Computed values

RbNaAg4Au2S4 (C2/m) by SevenNet-l3i5 (machine-learned potential) (remark: doubtful: the cell and its end members may not have kept one structure) → energy of mixing from RbAg2AuS2 and NaAg2AuS2 in the C2/m structure 6.737 meV/atom